Calculated properties

formula  symmetry  system  theory  remark  result
adsorbate-free monoclinic HfO₂(1̄11)  -  reaction Ti(OiPr)4 → Ti(OiPr)3* + OiPr* (dissociative adsorption), 1.31 nm² supercell  r2SCAN+rVV10  -  bond distance of the new Ti-O bond in the product state 2.13 Å; bond distance of the new O-Hf bond in the product state 2.00 Å
zinc-blende InP  F-43m  P on In's site, charge +1, spin 1/2, about C3v symmetry, nucleus: In with 4 P at 2.56 Å, 6.46 Å from the atom with the most spin, mean of 3 alike  DD-PBE0 on HSE06 geometries  its structure isn't quite that of the measured centre; the isotropic part lacks core polarization  Fermi contact hyperfine parameter a of ¹¹⁵In 45.6 MHz; b(¹¹⁵In) (A∥ = a + 2b) 2.37 MHz
gaseous SnCl2(NHMe2)  -  name: dichloro(dimethylamine)tin  CCSD(T)//ωB97X-D3(BJ)  not checked against measurements  first vertical ionization energy 9.03 eV; adiabatic IE 8.53 eV; EA (adiabatic) 0.72 eV; vertical detachment energy of the anion 2.09 eV
interstitial H in amorphous In-Ti oxide (In:Ti = 5:1)  -  155-atom sample no. 6  HISS  a learned potential made the glass; not checked against measurements  +1/-1 charge-state transition level measured downward from the CBM (each charge at its preferred site, non-hydride configurations excluded at -1) -0.63 eV; defect level +1/-1 below E_C (positive = below the CBM), with each charge state at its minimum-energy site -0.23 eV
AlN in the flat-layer P6_3/mmc-type hexagonal structure (planarity imposed), with Zn on 16.7% and Hf on 16.7% of cation sites  -  pinned to the wurtzite polymorph's (0001) surface mesh, biaxial in-plane strain of +1%, cation disorder from a single Al₃₂Zn₈Hf₈N₄₈ SQS  r2SCAN+rVV10  -  V per cation 20.76 Å^3; ratio of lattice constants c/a 1.402; average in-plane stress (positive = tensile, negative = compressive) -19.2 GPa
reaction Ir(CH2CH)(C2H4)(acac)* → Ir(C2H4)(acac)* + CH2CH* on Ir(100)  -  acac: acetylacetonate  r2SCAN+rVV10//rev-vdW-DF2  this method puts whole depositions too far uphill  reaction energy with each species adsorbed separately -0.49 eV
MgO  Fm-3m  Ar migration by the interstitial mechanism, path: the lowest for long-range travel, charge 0  HSE06 hybrid DFT  not checked against measurements  migration energy ΔE_m 0.47 eV
reaction Ti(N(CH3)2)3Cp(g) + 2 SiH4(g) → TiSi2(s) + C2H4(g) + 3 HCN(g) + 6 CH4(g)  -  -  RPBE//rev-vdW-DF2  this method missed its lab check, putting depositions too far uphill  reaction energy from total electronic energies -1.36 eV; reaction Gibbs energy at 200 °C with all gaseous species at partial pressures of 1 bar -6.32 eV; reaction Gibbs energy at 300 °C with all gaseous species at partial pressures of 1 bar -7.34 eV; reaction Gibbs energy at 400 °C with all gaseous species at partial pressures of 1 bar -8.34 eV
monoclinic ZrO₂  P2₁/c, no. 14  O-Cl pair (Oᵢ–Cl_O), charge -2, spin 1/2, on the O site with 3 Zr at a mean 2.09 Å, about C1 symmetry, nucleus: O with 4 Zr at 2.13 to 2.23 Å, 2.16 Å from the atom with the most spin  DD-PBE0 on HSE06 geometries  -  a_iso(¹⁷O) 1.23 MHz; ¹⁷O anisotropic hfi parameter (A∥ − a)/2 -2.95 MHz; C_Q(¹⁷O) -0.92 MHz; Voronoi spin population of the atom 0.038 electrons
HfZrO4  Pc  Mg on Hf's site next to W on Hf's site, polar orthorhombic phase, Hf and Zr in alternate (001) planes, charge -2, spin 1, about C1 symmetry, nucleus: Zr with 7 O at 2.07 to 2.31 Å, 3.4 Å from the atom with the most spin  HSE06 hybrid DFT  hardly checked against measurements for such a metal; the isotropic part is numerically unsure by about 3 MHz; the isotropic part lacks core polarization  a_iso(⁹¹Zr) -5.93 MHz
bare (110)-oriented copper surface  -  ordered monolayer of the phosphonic acid C10H6F17O3P (R-PO(OH)2 → RPO3H* + ½ H2, R = 1H,1H,2H,2H-perfluorodecyl), molecular coverage 3.19 nm⁻², 2 per periodic cell  rev-vdW-DF2  this kind of calculation missed its lab check  d_SAM (top uncoated-surface atom to top adsorbate atom, excl. H) 13.7 Å
clean ZrN(100)  -  ordered monolayer of the thiol C18H38S (R-SH → RS* + ½ H2, R = octadecyl), molecular coverage 3.82 nm⁻², 2 per periodic cell  rev-vdW-DF2  this kind of calculation missed its lab check; such tilts were far too large  average cant angle of the tails, measured from the surface normal 49 degrees
alpha-Al₂O₃  -  N-Ga pair (N_O–Ga_Al), charge -1, C1 symmetry, local vibrational mode: the only one  r2SCAN meta-GGA  its lab check passed, but had no case like this  Δω_harm (¹⁴N → ¹⁵N at the defect N) -24.5 cm-1
Cl-covered Pd(111) at a coverage of 11.4 Cl atoms/nm², starting from the clean surface  -  reaction Cl(g) → Cl(surface), 0.79 nm² supercell  r2SCAN+rVV10  this method missed its lab check; a rebuilt layer, which a real surface needn't reach; its electronic state is in doubt; r2SCAN+rVV10's magnetism here may be an artefact  mean energy change of the reaction on going from zero to this coverage -2.76 eV
pristine (010) face of beta-Ga₂O₃  -  band of the Si-O stretch of O bonded to two Ga and Si (one mode per cell) at the reacting site after the step SiMe3(NMe2) → SiMe3* + NMe2*, 1.4 nm² surface cell  rev-vdW-DF2  the product may have lower forms  average length of the bonds undergoing the stretching vibration 1.714 Å
gaseous SnH2(SiH3)  -  name: dihydrido(silyl)tin  binary-encounter-Bethe (BEB) theory on G0W0 levels//ωB97X-D3(BJ)  not checked against measurements  total electron-impact ionization cross section at 10 eV 0.392 Å²; total electron-impact ionization cross section at 12 eV 1.10 Å²; total electron-impact ionization cross section at 15 eV 2.90 Å²; total electron-impact ionization cross section at 20 eV 5.69 Å²; total electron-impact ionization cross section at 30 eV 8.89 Å²; total electron-impact ionization cross section at 50 eV 10.4 Å²